Simulation summary

crystal, space group, system, theory, defect formation enthalpy ΔH_f [eV]
monoclinic tantalum diarsenide, C2/m, "neutral point defect P_i, As-rich environment, 36 atoms per supercell", GGA-PBEsol, 4.09